First-principles data

We ran r2SCAN ΔSCF on r2SCAN+rVV10 geometries on a C atom (bonded to H and 2 C) of intact adsorbed acetylacetone (enol) on dried amorphous SiO2, with strained, exposed Si and 1.4 free OH per nm² (coverage 0.69 per nm²) (remark: its lab check passed, but had no case like this; one small patch, and a learned potential made the glass; the surface is metastable, as it has a lower form; at best metastable, as a reacted form is lower) and found that its binding energy Eb of the carbon 1s level with respect to the vacuum level of the surface without adsorbates (calibrated to one measured line) is 291.10 eV.
When a C atom (in C4H11NSi; bonded to 3 H and C; one of 2 alike) of the adsorbed product of the step N-SiH2(NEt2)* + H → N-SiH2(NEtCHMe)* + H2 (earlier: SiH2(NEt2)2 binds at N-H and loses NEt2 as HNEt2) on β-Si₃N₄ (0001) with surface densities of 6.0 nm⁻² for NH₂ and 6.0 nm⁻² for NH (adsorption density 0.67 nm⁻²) is calculated with PBEsol ΔSCF on r2SCAN+rVV10 geometries (remark: its lab check passed, but had no case like this; the product may have lower forms), the binding energy Eb of the carbon 1s level with respect to the vacuum level of the surface without adsorbates (calibrated to one measured line) is 289.33 eV.
We ran r2SCAN ΔSCF on r2SCAN+rVV10 geometries on a C atom (in a molecule with no bond to the surface; bonded to 3 H and C; one of 2 alike) of intact adsorbed acetylacetone (enol) on hydroxyl-terminated α-Al₂O₃(0001) at a bridging OH coverage of 15.3 nm⁻² (adsorption density 0.73 nm⁻²) and found that its binding energy Eb of the carbon 1s level with respect to the vacuum level of the surface without adsorbates (calibrated to one measured line) is 289.80 eV.
We ran r2SCAN ΔSCF on r2SCAN+rVV10 geometries on a C atom (in C2H5S; bonded to 3 H and C) of reacted EtSH (split into C2H5S (on Ru) and H (on Ru)) on pristine RuAl (110) facet (adsorption density 1.00 nm⁻²) (remark: its lab check passed, but had no case like this; other products may be lower) and found that its Fermi-referenced C 1s XPS binding energy calibrated to a single measured peak is 284.78 eV.
When a C atom (in C4H10AlO; bonded to 3 H and C; 3.7 Å above the adsorbate-free surface's top heavy atom) of reacted AlMe2(OiPr) (split into C4H10AlO (on Mo) and CH3 (on Mo)) on bare Mo(110) (coverage 0.89 per nm²) is calculated with r2SCAN ΔSCF on r2SCAN+rVV10 geometries (remark: its lab check passed, but had no case like this; other products may be lower), the Fermi-referenced C 1s XPS binding energy calibrated to a single measured peak is 285.21 eV.
We ran r2SCAN ΔSCF on r2SCAN+rVV10 geometries on a C atom (in C3H9Si; bonded to 3 H and Si; one of 3 alike) of the adsorbed product of the step SiMe3(NMe2) → SiMe3* + NMe2* on unfunctionalized (101̄0) face of ZnO in the wurtzite structure (adsorption density 0.75 nm⁻²) (remark: its lab check passed, but had no case like this; the product may have lower forms) and found that its binding energy Eb of the carbon 1s level with respect to the vacuum level of the surface without adsorbates (calibrated to one measured line) is 289.47 eV.
When a C atom (in C2H6N; bonded to 3 H and N; C-N 1.47 Å) of the adsorbed product of the step Hf(NMe2)4 → Hf(NMe2)3* + NMe2* on Ru(0001), with a quarter layer of O in hcp hollows (2×2) (coverage 0.99 per nm²) is calculated with PBEsol ΔSCF on r2SCAN+rVV10 geometries (remark: its lab check passed, but had no case like this; the product may have lower forms), the Fermi-referenced C 1s XPS binding energy calibrated to a single measured peak is 285.21 eV.
We ran RPBE ΔSCF on r2SCAN+rVV10 geometries on a C atom (bonded to O and Mo, and to Ni and Al of the surface; one of 2 alike) of intact adsorbed Mo(CO)6 on pristine NiAl (110) facet (adsorption density 1.08 nm⁻²) (remark: its lab check passed, but had no case like this; at best metastable, as a reacted form is lower) and found that its Fermi-referenced C 1s XPS binding energy calibrated to a single measured peak is 285.37 eV.
When a C atom (in CH3; bonded to 3 H, and to Si of the surface) of reacted InMe3 (split into C2H6In (on Ge and O) and CH3 (on Si)) on (OH + H)/Si₀.₅Ge₀.₅(100) (Si–OH and Ge–H on each dimer, alternate sides of the row) (adsorption density 0.82 nm⁻²) is calculated with HSE06 ΔSCF on r2SCAN+rVV10 geometries (remark: its lab check passed, but had no case like this; one random arrangement of the alloy; other products may be lower), the binding energy Eb of the carbon 1s level with respect to the vacuum level of the surface without adsorbates (calibrated to one measured line) is 288.38 eV.
We ran r2SCAN ΔSCF on r2SCAN+rVV10 geometries on a C atom (in C4O4W; bonded to O and W, and to 3 Rh of the surface) of reacted W(CO)6 (split into C4O4W (on Rh) and 2 × CO (on Rh)) on bare Rh(111) (coverage 1.01 per nm²) (remark: its lab check passed, but had no case like this; other products may be lower) and found that its Fermi-referenced C 1s XPS binding energy calibrated to a single measured peak is 285.32 eV.
When a C atom (bonded to 3 H and Al; C-Al 1.95 Å) of intact adsorbed AlMe2Cl on hydroxylated monoclinic HfO2(-111), with 2.3 terminal OH and 2.3 bridging OH per nm² (coverage 0.76 per nm²) is calculated with HSE06 ΔSCF on r2SCAN+rVV10 geometries (remark: its lab check passed, but had no case like this), the binding energy Eb of the carbon 1s level with respect to the vacuum level of the surface without adsorbates (calibrated to one measured line) is 288.16 eV.
We ran r2SCAN ΔSCF on r2SCAN+rVV10 geometries on a C atom (bonded to 3 H and C) of intact adsorbed EtOH on unpassivated germanium (100) in the p(2×2) tilted-dimer structure (adsorption density 0.78 nm⁻²) and found that its binding energy Eb of the carbon 1s level with respect to the vacuum level of the surface without adsorbates (calibrated to one measured line) is 290.48 eV.
When a C atom (bonded to 2 C and N; one of 2 alike) of intact adsorbed benzotriazole on pristine C54 TiSi₂(001) (adsorption density 0.64 nm⁻²) is calculated with r2SCAN ΔSCF on r2SCAN+rVV10 geometries (remark: its lab check passed, but had no case like this; the thin slab distorts; the surface is metastable, as it has a lower form), the Fermi-referenced C 1s XPS binding energy calibrated to a single measured peak is 285.73 eV.
We ran PBEsol ΔSCF on r2SCAN+rVV10 geometries on a C atom (bonded to 2 H and 2 C; one of 2 alike) of intact adsorbed (1,3-cyclohexadiene)(methylcyclopentadienyl)iridium on pristine Ir(111) (adsorption density 0.98 nm⁻²) (remark: its lab check passed, but had no case like this; partly dissociated, with a bond stretched by over 18%; the hole is probably overscreened in this small cell; a charge-transfer final state, so the main line may lie higher) and found that its Fermi-referenced C 1s XPS binding energy calibrated to a single measured peak is 285.44 eV.
When a C atom (in C6H5S; bonded to H and 2 C, and to 2 W of the surface) of reacted PhSH (split into C6H5S (on W) and H (on W)) on pristine W(110) (adsorption density 0.88 nm⁻²) is calculated with RPBE ΔSCF on r2SCAN+rVV10 geometries (remark: its lab check passed, but had no case like this; other products may be lower), the Fermi-referenced C 1s XPS binding energy calibrated to a single measured peak is 284.65 eV.
We ran RPBE ΔSCF on r2SCAN+rVV10 geometries on a C atom (bonded to 2 H, O and C; one of 4 alike) of intact adsorbed Si(OEt)4 on bare CoSi2(111), ending in a Si-Co-Si trilayer (coverage 0.91 per nm²) (remark: its lab check passed, but had no case like this) and found that its Fermi-referenced C 1s XPS binding energy calibrated to a single measured peak is 286.34 eV.
When a C atom (bonded to H, C and S; one of 2 alike) of gaseous thiophene (isolated-molecule calculation) is calculated with r2SCAN ΔSCF on r2SCAN+rVV10 geometries, the C 1s photoelectron peak position on a vacuum-referenced binding-energy scale calibrated with one experimental line is 290.72 eV, the C 1s chemical shift referenced to the carbon atom bonded to 4 H in the free CH₄ molecule is -0.12 eV, the initial-state contribution to the C 1s core-level shift relative to C bonded to 4 H in gas-phase CH₄ is 1.34 eV and the final-state contribution to the C 1s core-level shift relative to C bonded to 4 H in gas-phase CH₄ is -1.46 eV.
When a C atom (bonded to 3 H and C; one of 4 alike) of gaseous bis(acetylacetonato)platinum (Pt(acac)2) (isolated-molecule calculation) is calculated with r2SCAN ΔSCF on r2SCAN+rVV10 geometries (remark: its lab check passed, but lacked some of these elements), the C 1s photoelectron peak position on a vacuum-referenced binding-energy scale calibrated with one experimental line is 290.60 eV, the C 1s chemical shift referenced to the carbon atom bonded to 4 H in the free CH₄ molecule is -0.24 eV, the initial-state contribution to the C 1s core-level shift relative to C bonded to 4 H in gas-phase CH₄ is 0.65 eV and the final-state contribution to the C 1s core-level shift relative to C bonded to 4 H in gas-phase CH₄ is -0.89 eV.
When an added C atom (bonded to 1 H at 1.09 Å and 4 Zn at 1.92 to 2.05 Å; 2.0 Å into the amorphous InGaZn4O7 from the interface) at C on O's site with added H (charge -1; 1.6 Å into the amorphous InGaZn4O7 from the interface) in a stack of a-Al₂O₃/a-InGaZn₄O₇ stack is calculated with PBEsol ΔSCF on HSE06 geometries (remark: atoms' shifts narrowly missed their lab check; one small model of the interface; a lower structure may be missing), the C 1s core level to amorphous InGaZn₄O₇ VBM energy separation (calibrated to one measured peak) is 280.81 eV.
When a C atom (bonded to H, 2 C and Zn; one of 2 alike) of gaseous diisopropylzinc (Zn(iPr)2) (isolated-molecule calculation) is calculated with r2SCAN ΔSCF on r2SCAN+rVV10 geometries (remark: its lab check passed, but lacked some of these elements), the C 1s photoelectron peak position on a vacuum-referenced binding-energy scale calibrated with one experimental line is 289.43 eV, the C 1s chemical shift referenced to the carbon atom bonded to 4 H in the free CH₄ molecule is -1.41 eV, the initial-state contribution to the C 1s core-level shift relative to C bonded to 4 H in gas-phase CH₄ is 0.15 eV and the final-state contribution to the C 1s core-level shift relative to C bonded to 4 H in gas-phase CH₄ is -1.56 eV.
When a C atom (bonded to 3 H and C; one of 6 alike) of gaseous tris(acetylacetonato)iridium (Ir(acac)3) (isolated-molecule calculation) is calculated with RPBE ΔSCF on r2SCAN+rVV10 geometries (remark: its lab check passed, but lacked some of these elements), the C 1s photoelectron peak position on a vacuum-referenced binding-energy scale calibrated with one experimental line is 290.27 eV and the C 1s chemical shift referenced to the carbon atom bonded to 4 H in the free CH₄ molecule is -0.57 eV.
When a C atom (bonded to H, N and C, and to Si of the surface; one of 2 alike) of intact adsorbed pyrrole on bare Si(100), with buckled dimers (p(2×2)) (coverage 0.85 per nm²) is calculated with HSE06 ΔSCF on r2SCAN+rVV10 geometries, the binding energy Eb of the carbon 1s level with respect to the vacuum level of the surface without adsorbates (calibrated to one measured line) is 289.85 eV.
When a C atom (bonded to H, N and C; one of 2 alike) of gaseous 1,4-di-tert-butyl-1,4-diazabutadiene (tBu-dad) (isolated-molecule calculation) is calculated with RPBE ΔSCF on r2SCAN+rVV10 geometries, the C 1s photoelectron peak position on a vacuum-referenced binding-energy scale calibrated with one experimental line is 290.97 eV and the C 1s chemical shift referenced to the carbon atom bonded to 4 H in the free CH₄ molecule is 0.13 eV.
When a C atom (bonded to H, O and 2 C) of intact adsorbed iPrOH on pristine Cu(111) (adsorption density 1.14 nm⁻²) is calculated with PBEsol ΔSCF on r2SCAN+rVV10 geometries, the Fermi-referenced C 1s XPS binding energy calibrated to a single measured peak is 286.36 eV.
We ran HSE06 ΔSCF on r2SCAN+rVV10 geometries on a C atom (bonded to H, O and 2 C) of gaseous isopropanol (iPrOH) (isolated-molecule calculation) and found that its C 1s photoelectron peak position on a vacuum-referenced binding-energy scale calibrated with one experimental line is 292.30 eV and its C 1s chemical shift referenced to the carbon atom bonded to 4 H in the free CH₄ molecule is 1.46 eV.
We ran HSE06 ΔSCF on r2SCAN+rVV10 geometries on a C atom (in C2H6N; bonded to 3 H and N; C-N 1.43 Å) of reacted Zr(NMe2)4 (split into C6H18N3Zr (on O and Zr) and C2H6N (on Zr)) on bare (1̄11) surface of monoclinic ZrO₂ (adsorption density 0.75 nm⁻²) (remark: its lab check passed, but had no case like this; other products may be lower) and found that its binding energy Eb of the carbon 1s level with respect to the vacuum level of the surface without adsorbates (calibrated to one measured line) is 290.37 eV.
We ran HSE06 ΔSCF on r2SCAN+rVV10 geometries on a C atom (bonded to H and 2 C, and to In of the surface) of intact adsorbed MgCp2 on amorphous InGaZnO₄ with 6.9 OH groups/nm² (adsorption density 0.86 nm⁻²) (remark: its lab check passed, but had no case like this; one small patch, and a learned potential made the glass; the surface is metastable, as it has a lower form; partly dissociated, with a bond stretched by over 18%; a bond of the surface opens) and found that its binding energy Eb of the carbon 1s level with respect to the vacuum level of the surface without adsorbates (calibrated to one measured line) is 289.08 eV.
We ran RPBE ΔSCF on r2SCAN+rVV10 geometries on a C atom (bonded to H and 2 C) of intact adsorbed acetylacetone (enol) on pristine TiN (100) facet (adsorption density 0.86 nm⁻²) (remark: its lab check passed, but had no case like this) and found that its Fermi-referenced C 1s XPS binding energy calibrated to a single measured peak is 284.46 eV.
We ran RPBE ΔSCF on r2SCAN+rVV10 geometries on a C atom (bonded to N) of gaseous methyl isocyanide (CNMe) (isolated-molecule calculation) and found that its C 1s photoelectron peak position on a vacuum-referenced binding-energy scale calibrated with one experimental line is 292.12 eV and its C 1s chemical shift referenced to the carbon atom bonded to 4 H in the free CH₄ molecule is 1.28 eV.